β-Si3N4 [P63/m], interstitial Au, net spin 1 μB at charge -2 and 0 μB at charge -3 | DD-r²SCAN + one-dimensional multiphonon theory with HSE06 coupling (remark: one charge is never the lowest (negative U); the repulsion is overstated; depends on where the coupling is taken; such values missed their lab check badly, and real capture can be far faster) | direct NMP electron capture cross section, 300 K, charge state -2: 1.5e-19 cm²
diamond cubic Si, vacancy–Li complex (Vac_Si–Li_i), N↑ − N↓ equivalent to 2 μB at q = -1 and 1 μB at q = -2 | DD-r²SCAN + one-dimensional multiphonon theory with HSE06 coupling (remark: the spin is unsure; such values missed their lab check badly, and real capture can be far faster) | direct NMP electron capture cross section, 300 K, charge state -1: 1.2e-16 cm²
InGaZnO4 [P2/m], vacancy of Ga next to a vacancy of O, with its cations ordered, on the O site with 2 Ga + 2 Zn neighbours at a mean 1.99 Å, net spin 1 μB at charge 0 and 0 μB at charge -1 | HSE06 + one-dimensional multiphonon theory (remark: the carrier changes its orbital on the way; such values missed their lab check badly, and real capture can be far faster) | direct NMP electron capture cross section, 300 K, charge state 0: 4.8e-18 cm² | direct NMP electron capture cross section, 150 K, charge state 0: 1.9e-18 cm² | direct NMP electron capture cross section, 450 K, charge state 0: 8e-18 cm² | nonradiative electron capture coefficient at 300 K, direct multiphonon emission, for a center initially in charge state 0: 1.1e-10 cm³/s | E_a of the electron capture cross section around 300 K, defect initially in charge state 0: 0.04 eV
wurtzite GaN [P63mc], interstitial N, net spin 1 μB at charge 0 and 0 μB at charge -1 | DD-r²SCAN + one-dimensional multiphonon theory with HSE06 coupling (remark: other routes probably dominate; such values missed their lab check badly, and real capture can be far faster) | direct NMP electron capture cross section, 300 K, charge state 0: 2e-19 cm²
4H-SiC, interstitial Ag atom, spin magnetic moments of 1 and 0 μB in charge states 0 and -1, respectively, metastable in charge state -1 | HISS + one-dimensional multiphonon theory with HSE06 coupling (remark: one charge is never the lowest (negative U); such values missed their lab check badly, and real capture can be far faster) | direct NMP electron capture cross section, 300 K, charge state 0: 6.3e-15 cm²
ferroelectric orthorhombic HfO2, F at the O position, at the O site with 3 Hf neighbors (average distance 2.10 Å), spin moment 0 μB in the +1 charge state and 1 μB in the 0 charge state | DD-r²SCAN + one-dimensional multiphonon theory with HSE06 coupling (remark: one charge is never the lowest (negative U); from an extrapolated curve; near or past the s-wave limit, so it only shows fast capture; such values missed their lab check badly, and real capture can be far faster) | direct NMP electron capture cross section, 300 K, charge state +1: 2.8e-13 cm²
monoclinic ZrO2 [P21/c], Co at the Zr position, N↑ − N↓ equivalent to 5 μB at q = 0 and 4 μB at q = -1 | HSE06 + one-dimensional multiphonon theory (remark: the host also self-traps holes; from an extrapolated curve; near or past the s-wave limit, so it only shows fast capture; such values missed their lab check badly, and real capture can be far faster) | σ_p (direct multiphonon, 300 K, q = -1): 5.6e-13 cm² | σ_p (direct multiphonon, 150 K, q = -1): 1.2e-12 cm² | σ_p (direct multiphonon, 450 K, q = -1): 3.4e-13 cm² | direct multiphonon rate coefficient for hole capture at T = 300 K into the defect with initial charge q = -1: 3.6e-06 cm³/s | E_a(σ_p) near 300 K, q = -1 before capture: -0.03 eV
α-Al2O3, Ir at the Al position, N↑ − N↓ equivalent to 1 μB at q = -3 and 0 μB at q = -4 | HSE06 + one-dimensional multiphonon theory (remark: one charge is never the lowest (negative U); an unsure charge correction; one vibration describes it poorly; the repulsion is overstated; such values missed their lab check badly, and real capture can be far faster) | direct NMP electron capture cross section, 300 K, charge state -3: 9.9e-19 cm² | direct NMP electron capture cross section, 150 K, charge state -3: 2.8e-20 cm² | direct NMP electron capture cross section, 450 K, charge state -3: 4.8e-18 cm² | nonradiative electron capture coefficient at 300 K, direct multiphonon emission, for a center initially in charge state -3: 1.9e-11 cm³/s | E_a of the electron capture cross section around 300 K, defect initially in charge state -3: 0.11 eV